DFT results

Crystal, Space group, System, Functional, Remark, Result
CdPb₃Se₄, #12, "(100)-plane biaxial strain: +3%, cell clamped out of plane", GFN1-xTB (tight binding), -, "strain energy per atom 20.59 meV atom⁻¹; average in-plane normal stress (+ tensile, − compressive) 3.909 GPa"
Pd3Cu, Cmmm, -0.8% biaxial strain in the (001) plane, PET-OMAD-S (machine-learned potential), -, "strain energy per atom 1.496 meV atom⁻¹; average in-plane normal stress (+ tensile, − compressive) -2.174 GPa"
ordered Si₀.₅Ge₀.₂₅Sn₀.₂₅, #160, uniaxial strain ∥ [1-100]: +2.4%, PBEsol, -, strain energy per atom 4.507 meV atom⁻¹; tension-positive uniaxial stress 2.504 GPa
half-Heusler SnNiHf, -, uniaxial strain ∥ [111]: -1.5%, LDA, -, strain energy per atom 2.763 meV atom⁻¹; tension-positive uniaxial stress -3.167 GPa
VTi₂HfO₈, #47, uniaxial strain ∥ [001]: +1%, MACE-MPA-0 (machine-learned potential), -, strain energy per atom 1.217 meV atom⁻¹; tension-positive uniaxial stress 3.450 GPa
ordered Sn₀.₃Ge₀.₃Si₀.₄, #44, +2.4% equibiaxial strain in (100), PET-OMAD-S (machine-learned potential), -, "strain energy per atom 10.55 meV atom⁻¹; average in-plane normal stress (+ tensile, − compressive) 2.805 GPa"
ordered Mg₀.₅Zn₀.₅O, #123, +3% equibiaxial strain in (001), PET-OMAD-S (machine-learned potential), -, "strain energy per atom 12.98 meV atom⁻¹; average in-plane normal stress (+ tensile, − compressive) 6.560 GPa"
Ba₂H₃NO₆, #189, uniaxial strain ∥ [0001]: -1%, PET-MAD-S 1.6 (machine-learned potential), -, strain energy per atom 0.338 meV atom⁻¹; tension-positive uniaxial stress -0.821 GPa
CdZn7S8, P3m1, +5.4% shear strain between [0001] and [1-100], r2SCAN, -, strain energy per atom 4.827 meV atom⁻¹; stress in shear 1.402 GPa
sphalerite (ZnS), -, -1.5% equibiaxial strain in (001), PBE+D3, -, "strain energy per atom 2.622 meV atom⁻¹; average in-plane normal stress (+ tensile, − compressive) -1.454 GPa"
CrTiC₂, #166, -1.5% equibiaxial strain in (11-20), PET-OMAD-S (machine-learned potential), -, "strain energy per atom 6.888 meV atom⁻¹; average in-plane normal stress (+ tensile, − compressive) -8.405 GPa"
Nb₂HfPb₃O₉, #65, +1.2% equibiaxial strain in (001), PBEsol, doubtful, strain energy per atom 4.314 meV atom⁻¹
SnOS, #198, "+3% uniaxial deformation along [110], cell otherwise fixed", rev-vdW-DF2, doubtful: it includes the strain energy of another functional's geometry, strain energy per atom 10.71 meV atom⁻¹
ordered NiGe₀.₂₅Si₀.₇₅, #6, "(001)-plane biaxial strain: -3%, cell clamped out of plane", MACE-MPA-0 (machine-learned potential), -, "strain energy per atom 28.67 meV atom⁻¹; average in-plane normal stress (+ tensile, − compressive) -13.39 GPa"
TiWTa₄C₆, #12, "(100)-plane biaxial strain: +2.4%, cell clamped out of plane", PET-MAD-S 1.6 (machine-learned potential), -, "strain energy per atom 21.80 meV atom⁻¹; average in-plane normal stress (+ tensile, − compressive) 12.79 GPa"
Al₅GaPAs₅, #156, -2.25% equibiaxial strain in (0001), SevenNet-l3i5 (machine-learned potential), -, "strain energy per atom 5.200 meV atom⁻¹; average in-plane normal stress (+ tensile, − compressive) -2.091 GPa"